Calculated properties

When CaNiScO4 in P2/c is calculated with r²SCAN+U, the maximum local magnetic moment is 1.02 μ_B, the magnetization is 0.00 T and the lowest energy among non-FM spin configurations, referenced to FM is -5 meV per magnetic atom. We ran r²SCAN+rVV10 on Li₂CaB₆Te₂ in Aea2 and found that its shear modulus μ is 25 GPa and its Young's modulus of elasticity is 63 GPa. When sodalite-type aluminum phosphate in P4̄3n is calculated with r²SCAN+rVV10, the E_form is -2.8 eV atom⁻¹. In the lab, AlPO4 (hexagonal, P3121) shows a formation enthalpy of -1733 kJ/mol, or -2.9936 eV/atom (298 K). When Mn₂FeS₃ in P4/nmm is calculated with r2SCAN meta-GGA, the shear modulus μ is 38 GPa and the Young's modulus of elasticity is 95 GPa. When Ba2Sc2Se5 in P-3m1 is calculated with r2SCAN meta-GGA, the density is 4.72 g/cm³, the energy relative to competing phases is 191 meV atom⁻¹ and the cohesive energy per atom is 4.75 eV atom⁻¹. When LiCo2Ga in I4/mmm is calculated with r2SCAN meta-GGA (remark: the magnetic order is undecided), the maximum local magnetic moment is 1.44 μ_B, the magnetization is 0.66 T and the modulus of the electron spin polarization P(EF) is 8 %. When rubidium lead iodide in Pnma is calculated with r²SCAN+rVV10, the shear modulus μ is 6 GPa and the Young's modulus of elasticity is 17 GPa. We ran r²SCAN+U on Sr₄NiO₅ in Pmmn and found that its cell volume per atom is 16 Å^3/atom.